First-principles data

PaTh4Bi3O15 (No. 160) / r2SCAN meta-GGA / bulk modulus 131 GPa